Calculated properties

Formula, Symmetry, Case, Theory, Remark, Net moment [μB per atom], expt.
Fe3Co, Cmmm, -, PBEsol, -, 2.29, Fe3Co (phase not stated): saturation moment per atom 2.5 μB (approximate peak value of Fe-Co alloys near this composition)
cubic intermetallic FeAl(110) slab, "Pm-3m, no. 221", 8.0 Å thick film, PW91, -, 0.65, -
FeCoNi2, Pmm2, "(110) surface, 6.1 Å film", r²SCAN, -, 1.56, -
MnNi2, -, "(110) film, about 8 Å thick, with Fe for the outermost Ni", PBE, -, 2.35, -
orthorhombic tungsten vanadium oxide (WVO4), "Cmmm, no. 65", "(100) face, 6.6 Å thick film", r²SCAN, not the ground state, 0.23, -
tetragonal strontium ruthenium niobium oxide (Sr2RuNbO6), "I4/m, no. 87", "(100) face, 11.1 Å thick film", RPBE, -, 0.10, -
orthorhombic intermetallic FeNi2Zn(110) slab, "Pmmm, no. 47", 4.1 Å thick film, PBEsol, -, 0.96, -
orthorhombic AsMnO4, "Cmcm, no. 63", -, LDA, -, 0.67, -
orthorhombic strontium copper iron oxide (SrCuFeO3), "Amm2, no. 38", -, PBEsol, -, 0.64, -
rhombohedral intermetallic IrCo6, "R-3, no. 148", -, PBEsol, -, 1.35, -
trigonal intermetallic Fe2Ni(10-11) slab, "P-3m1, no. 164", 5.9 Å thick film, PBEsol, -, 2.05, -
ThCr2Si2-type As2BaCo2, -, -, PBE, -, 0.20, -